With harmonic transition-state theory on r2SCAN+rVV10//rev-vdW-DF2, we obtain for the reaction cyclo[CH(CH2CH3)CH2CH2CH2CH2]* → cyclo[C(CH2CH3)CH2CH2CH2CH2]* + H* on Mo(110) (remark: the same calculation in rev-vdW-DF2 missed its lab check on barriers) a log10 k_fwd (s⁻¹) at 200 °C of 5.4, a log10 k_fwd (s⁻¹) at 300 °C of 6.5, a log10 k_fwd (s⁻¹) at 400 °C of 7.3, a log10 of the backward rate constant in site⁻¹ s⁻¹ at 300 °C and unit coverages of 2.9 and a reactive sticking coefficient at 300 °C (log10) of -2.3.
Calculations on the reaction Ru(dmpd)2* → Ru(dmpd)* + dmpd* on Ru(0001) (dmpd: 2,4-dimethylpentadienyl) with harmonic transition-state theory on rev-vdW-DF2 (remark: this method missed its lab check on barriers; the saddle is mainly another motion than the bond's breaking; further bonds break past the saddle) yield a log10 k_fwd (s⁻¹) at 200 °C of 4.8, a log10 k_fwd (s⁻¹) at 300 °C of 6.2, a log10 k_fwd (s⁻¹) at 400 °C of 7.3, a log10 of the backward rate constant in site⁻¹ s⁻¹ at 300 °C and unit coverages of -24.5 and a reactive sticking coefficient at 300 °C (log10) of -1.6.